[r²SCAN+rVV10] Cs2Tl2Al3F13 (space group P2/m, no. 10): net magnetic moment = 0.0 μB per atom
[DFT (r2SCAN)] Ta5B3N (space group P2_1/m, no. 11): density = 14.69 g/cm³, energy above competing phases = 48 meV/atom, cohesive energy = 7.90 eV/atom, states at Fermi level = 0.24 per eV per atom
[r²SCAN+rVV10] LiAlC (space group P4/nmm): density = 2.35 g/cm³, energy above competing phases = 60 meV/atom, cohesive energy = 4.53 eV/atom
[hybrid DFT (HSE06)] RbLuO2 (space group R-3m, no. 166): theoretical least direct gap = 5.11 eV, density = 7.41 g/cm³, energy above competing phases = -84 meV/atom [measured: density 7.6 g/cm³]
[DFT (r2SCAN)] Zr8FeIr3 (space group C222, no. 21): theoretical band gap = 0.0 eV
[DFT (r2SCAN)] AgYP2Se6 (space group P-31c), no spin: formation energy = -0.7 eV per atom
[DFT (r2SCAN)] ThNpCN (space group P4/nmm, no. 129): formation energy = -1.0 eV per atom
[DFT (r2SCAN)] Au2NbSe2 (space group Imm2, no. 44): density = 10.28 g/cm³, energy above competing phases = 181 meV/atom, cohesive energy = 4.09 eV/atom, states at Fermi level = 0.35 per eV per atom
[the RPA on the volume (on PBEsol's orbitals)] NaCuAl2O4 (space group P-3m1): volume by the RPA = 9.84 Å³ per atom
[DFT (r2SCAN)] K4Ba2MnSi2 (space group Amm2): net magnetic moment = 0.0 μB per atom
[DFT (r2SCAN)] RuB3 (space group P-6m2): density = 6.74 g/cm³, cohesive energy = 6.38 eV/atom, states at Fermi level = 0.558 per eV per atom
[optB86b-vdW] WO3 (space group R3c): theoretical least direct gap = 2.27 eV [measured: WO3 (P21/c): smallest direct gap 3.5 eV (direct optical gap, photoelectrochemical)]
[r²SCAN+rVV10] NiRuTaTe2 (space group P2_1, no. 4): density = 9.71 g/cm³, cohesive energy = 5.35 eV/atom, states at Fermi level = 0.515 per eV per atom
[hybrid DFT (HSE06)] Th(AsO4)Cl (space group C2/m, no. 12): theoretical least direct gap = 5.67 eV
[DFT (r2SCAN)] BaOs2O6 (space group I4_122, no. 98): largest atomic moment = 1.11 μB, magnetisation = 0.00 T, lead of parallel spins over the best other order = -201.2 meV per magnetic atom
[DFT (r2SCAN)] ZnTc2S4 (space group I-4m2, no. 119): formation energy = -0.6 eV per atom